DFT results

1. AlAgLa4 [No. 11]: r²SCAN elastic stiffness constant C46 3.7 GPa
2. VHoO3 [No. 14]: r2SCAN+U elastic stiffness constant C46 2.4 GPa
3. Sn4Mg2Sr [No. 15]: r²SCAN elastic stiffness constant C46 5.1 GPa
4. CrAsP [No. 12]: r²SCAN elastic stiffness constant C15 3.7 GPa, elastic stiffness constant C25 27.7 GPa
5. Ba4RhAg2 [C2/m]: r²SCAN elastic stiffness constant C15 -1.1 GPa, elastic stiffness constant C25 0.1 GPa, elastic stiffness constant C35 -1.7 GPa
6. Bi10Ba8O27 [No. 148]: r²SCAN elastic stiffness constant C14 2.5 GPa
7. Sn4ZnAg3Sr2 [No. 115]: r²SCAN elastic stiffness constant C44 9.9 GPa
8. Fe6Co [C2/m]: r²SCAN elastic stiffness constant C25 -8.3 GPa, elastic stiffness constant C35 -23.1 GPa